Calculated properties

When the band of the O-H stretch of weakly hydrogen-bonded OH bonded to Si (one mode per cell) at the reacting site after the step O-H* + SiH3(NiPr2) → O-SiH3* + HNiPr2 on α-cristobalite SiO2(101) surface with 4.9 single silanol groups per nm² (1.6 nm² per periodic cell) is calculated with rev-vdW-DF2 (remark: such values missed their lab check in r2SCAN+rVV10; the product may have lower forms), the harmonic wavenumber is 3617 cm-1.
We ran RPBE at r2SCAN's lattice on substitutional boron next to carbon at an interstitial site (B_Si–C_i) in diamond cubic silicon in Fd-3m (charge 0, C2v symmetry, local vibrational mode: the highest of 4, mainly a stretch of C-B) and found that its harmonic wavenumber (64-site cell, one k-point) is 1146 cm-1.